Simulation summary

We ran r2SCAN+rVV10 on a (0001)-oriented trigonal GST surface and found that its ionization energy is 5.15 eV.
When a nickel interstitial defect in beta-gallium(II) sulfide is calculated with the study of a defect in DD-RSH-CAM (with r2SCAN+rVV10's lattice and size correction), the E_C − E_D (DD-RSH-CAM) is 0.55 eV and the DD-RSH-CAM depth of the defect's deepest level from the nearer band edge is 0.87 eV.